{"formula": "the reaction cyclo[CH(SiCl2)CHCHCHCH]* → cyclo[CH(SiCl)CHCHCHCH]* + Cl* on Si-terminated NbSi2(10-12)", "xc": "rev-vdW-DF2", "remark": "this method missed its lab check", "activation barrier relative to the adsorbed reactant [eV]": 0.12}
{"formula": "amorphous Al2O3 with 7.2 OH per nm²", "case": "reaction [C2H3O2]* + Mo(C6H6)2 → [C2H3O2]Mo(C6H6)* + C6H6 at a full inhibitor layer of acetic acid (bound by AcOH + OH* → C2H3O2* + H2O; 5.4 per nm²), 1.11 nm² cell, gas at 10 Pa", "xc": "transition-state theory on rev-vdW-DF2//r2SCAN+rVV10", "remark": "not checked against measurements; a structure isn't fully relaxed; from a constrained structure, not a true saddle; one patch of a glass that a learned potential made; the reference layer relaxed to a lower form; the slab has a lower form; with estimated vibrations", "log10 of the site-normalized net reaction rate in s⁻¹ at 150 °C, with competing channels neglected": -12.3, "log10 of the site-normalized net reaction rate in s⁻¹ at 250 °C, with competing channels neglected": -9.5, "log10 of the site-normalized net reaction rate in s⁻¹ at 350 °C, with competing channels neglected": -7.7}
{"formula": "SiH3Cl(ads) → SiH3(ads) + Cl(ads) on CoSi2(110) with mixed Co/Si termination", "xc": "harmonic transition-state theory on RPBE//rev-vdW-DF2", "remark": "it probably has a faster way to split; the reactant is unbound in this method, so this means little", "lg(k_fwd/s⁻¹) at 200 °C": 6.0, "lg(k_fwd/s⁻¹) at 300 °C": 7.2, "lg(k_fwd/s⁻¹) at 400 °C": 8.0}
{"formula": "diamond cubic Si", "sg": "Fd-3m", "case": "B on Si's site next to interstitial Ni, net spin 1 μB at charge 0 and 0 μB at charge -1", "xc": "HISS", "remark": "such values missed their lab check", "PL FWHM (0 K, electron capture, initial charge 0) [eV]": 0.10, "emission FWHM at 0 K for hole capture in charge state -1 [eV]": 0.16}